Computed values

Task: estimate the HSE06 result for Li incorporated on the Ag sublattice (Li(Ag)) (next to 10 Ag and 2 Pt) in PtAg8 (I4/mmm) (1 in every 24 substituted).
Answer: density of states within about 0.4 eV of the Fermi level 0.190 states/eV per atom